r²SCANh run on La5Si3 [I4/mcm] finished: spin contribution to the La magnetic moment = 0.25 μB
MS2 run on La5Ge3 [P63/mcm] finished: spin contribution to the La magnetic moment = 0.10 μB
SCAN run on dhcp La [P63/mmc] finished: spin contribution to the La magnetic moment = 0.00 μB